| Compound | Space group | Case | Theory | Result | experiment |
|---|---|---|---|---|---|
| lithium niobate-type magnesium titanate | - | +2% biaxial strain in the (0001) plane | r2SCAN+rVV10 | calculated VBM–CBM gap 3.9 eV | unstrained MgTiO3 (geikielite, R-3): band gap 3.7 eV |
| monoclinic ordered SnSSe₀.₅Te₀.₅ | P2₁/m | - | PBEsol | average Sn-site bond length (6 nearest neighbors) 2.711 Å | - |